Calculated properties

We ran r²SCAN+rVV10 on a (211)-oriented RhPdIn2 surface in Fm-3m and found that its surface energy is 1.45 J/m². When the (0001) surface of Ni3InSn4Sb in P-3m1 (slab: large) is calculated with DFT-r2SCAN, the adsorption energy of OH by r2SCAN is 0.46 eV, the adsorption energy of COOH by r2SCAN is -0.09 eV and the adsorption energy of OH less that of COOH by r2SCAN is 0.55 eV. We ran DFT-r2SCAN on a (21-31)-oriented CaCu5-type ThFe5 surface and found that its surface energy is 2.06 J/m². When Sr3P4O13 in P-1 is calculated with DFT-HSE06, the calculated least direct gap is 7.26 eV. When a (10-10)-oriented Ni3Sn-type La3Al surface is calculated with DFT-r2SCAN, the surface energy is 0.79 J/m². We ran r²SCAN+rVV10 on a (11-26)-oriented BHS surface in R3m and found that its surface energy is 0.44 J/m². When a neutral Al monovacancy in WAlB in I4_1/amd is calculated with DFT-r2SCAN, the change of the net moment by a vacancy is 0.00 μB. When β-ZnP2 in P21/c is calculated with a search for surface states (r²SCAN), the calculated gap at the face is 0.97 eV. We ran DFT-r2SCAN on the (221) surface of A15 Mo3Pt in Pm-3n and found that its surface energy is 2.91 J/m². When Al on Ti's site in LiGaTi2N4 in I-4 is calculated with r²SCAN, against HSE06's band edges, the defect's donor level, below the conduction-band bottom is 2.26 eV, the defect's acceptor level, above the valence-band top is 0.99 eV and the defect's deepest level, from the nearer band edge is 0.99 eV. We ran r²SCAN+U on LiLa2FeO6 in R-3 and found that its shear modulus is 65 GPa and its Young's modulus is 168 GPa. When ReOsSi2P in Pbcn is calculated with DFT-r2SCAN, the density is 11.02 g/cm³, the energy above competing phases is 81 meV/atom and the cohesive energy is 6.06 eV/atom.